Calculated properties

HSE06 with spin–orbit coupling run on CuIn₂PSe₂ (space group I4̄m2) finished: a-axis Seebeck coefficient αa (undoped, T = 600 K) = -478 μV K⁻¹, a-axis Seebeck coefficient αa (undoped, T = 900 K) = -306 μV K⁻¹, Sc (undoped, 600 K) = -512 μV K⁻¹, Sc (undoped, 900 K) = -344 μV K⁻¹
r2SCAN with spin–orbit coupling run on HgTe (space group P3221) (remark: The undoped crystal's own electrons and holes change the coefficient by 10 μV/K or more up to 10¹⁸ per cm³ at 600 K and up to 10¹⁹ at 900 K, and the second set's often at heavier doping and lower temperature too. Those values, of which some even have their sign reversed, hang on the gap, and on giving electrons and holes the same relaxation time. r2SCAN usually makes a gap too narrow. HSE06 gives these bands a gap of 0.89 eV) finished: intrinsic S at room temperature = -711 μV K⁻¹
HSE06 with spin–orbit coupling run on Ca₃Cu₂Zn₂P₄ (space group P3̄m1) finished: a-axis Seebeck coefficient αa (undoped, T = 300 K) = 643 μV K⁻¹, Sc (undoped, 300 K) = -810 μV K⁻¹
HSE06 with spin–orbit coupling run on Nb₂NiSe₂S₄ (space group C2/m) finished: intrinsic S at room temperature = -5 μV K⁻¹, intrinsic S at 600 K = -6 μV K⁻¹
r2SCAN with spin–orbit coupling run on Ba₂BiSbS₅ (space group Cmc2₁) (remark: The undoped crystal's own electrons and holes change the coefficient by 10 μV/K or more up to 10²⁰ per cm³ at 300 K, up to 10²⁰ at 600 K and up to 10²⁰ at 900 K, and the second set's often at heavier doping and lower temperature too. Those values hang on the gap, and on giving electrons and holes the same relaxation time. r2SCAN can close a real gap. HSE06 gives these bands a gap of 0.22 eV) finished: a-axis Seebeck coefficient αa (undoped, T = 300 K) = -4 μV K⁻¹
HSE06 with spin–orbit coupling run on TlHgAsS3 (space group Cmce) finished: intrinsic S at 900 K = -576 μV K⁻¹
r2SCAN with spin–orbit coupling run on ordered AgIn₀.₅Al₀.₅O₂ (space group P3̄m1) (remark: The undoped crystal's own electrons and holes change the coefficient by 10 μV/K or more up to 10¹⁸ per cm³ at 900 K, and the second set's often at heavier doping and lower temperature too. Those values hang on the gap, and on giving electrons and holes the same relaxation time. r2SCAN usually makes a gap too narrow. HSE06 gives these bands a gap of 2.03 eV) finished: a-axis Seebeck coefficient αa (undoped, T = 600 K) = -420 μV K⁻¹, Sc (undoped, 600 K) = -786 μV K⁻¹
HSE06 with spin–orbit coupling run on B₆C (space group R3̄m) finished: a-axis Seebeck coefficient αa (undoped, T = 300 K) = -133 μV K⁻¹, a-axis Seebeck coefficient αa (undoped, T = 600 K) = -75 μV K⁻¹, a-axis Seebeck coefficient αa (undoped, T = 900 K) = -62 μV K⁻¹, Sc (undoped, 300 K) = 387 μV K⁻¹, Sc (undoped, 600 K) = 292 μV K⁻¹, Sc (undoped, 900 K) = 234 μV K⁻¹
r2SCAN with spin–orbit coupling run on Sn4TeS3 (space group Pm) (remark: The undoped crystal's own electrons and holes change the coefficient by 10 μV/K or more up to 10¹⁸ per cm³ at 600 K and up to 10¹⁹ at 900 K, and the second set's often at heavier doping and lower temperature too. Those values hang on the gap, and on giving electrons and holes the same relaxation time. r2SCAN usually makes a gap too narrow. HSE06 gives these bands a gap of 0.66 eV) finished: intrinsic S at 900 K = 16 μV K⁻¹
r2SCAN with spin–orbit coupling run on Ba₂OTe (space group P4/nmm) finished: a-axis Seebeck coefficient αa (undoped, T = 900 K) = -739 μV K⁻¹, Sc (undoped, 900 K) = 318 μV K⁻¹
r2SCAN with spin–orbit coupling run on C₇H₉N₂NaO₆ (space group P1̄) (remark: The undoped crystal's own electrons and holes change the coefficient by 10 μV/K or more up to 10¹⁸ per cm³ at 900 K, and the second set's often at heavier doping and lower temperature too. Those values hang on the gap, and on giving electrons and holes the same relaxation time. r2SCAN usually makes a gap too narrow. HSE06 gives these bands a gap of 2.17 eV; The holes are so heavy that they may hop rather than move in bands, which the calculation assumes) finished: Seebeck coeff. (intrinsic, 3rd most conductive direction, 900 K) = 415 μV K⁻¹
r2SCAN with spin–orbit coupling run on P₂TeSe₆ (space group R3) (remark: The undoped crystal's own electrons and holes change the coefficient by 10 μV/K or more up to 10¹⁸ per cm³ at 900 K, and the second set's often at heavier doping and lower temperature too. Those values hang on the gap, and on giving electrons and holes the same relaxation time. r2SCAN usually makes a gap too narrow. HSE06 gives these bands a gap of 1.58 eV) finished: Sc (undoped, 600 K) = 44 μV K⁻¹
HSE06 with spin–orbit coupling run on Sr3Al2Sn2 (space group Immm) finished: intrinsic b-axis thermopower at room temperature = 8 μV K⁻¹
r2SCAN with spin–orbit coupling run on MoSeS (space group P6̄m2) (remark: The undoped crystal's own electrons and holes change the coefficient by 10 μV/K or more up to 10¹⁸ per cm³ at 600 K and up to 10¹⁹ at 900 K, and the second set's often at heavier doping and lower temperature too. Those values hang on the gap, and on giving electrons and holes the same relaxation time. r2SCAN usually makes a gap too narrow. HSE06 gives these bands a gap of 0.97 eV) finished: intrinsic S at room temperature = -201 μV K⁻¹
HSE06 with spin–orbit coupling run on SrLaCuTe₂S (space group Cmcm) finished: intrinsic b-axis thermopower at 600 K = 6 μV K⁻¹
HSE06 with spin–orbit coupling run on CaCuScTe₂Se (space group Cmcm) finished: a-axis Seebeck coefficient αa (undoped, T = 600 K) = -2 μV K⁻¹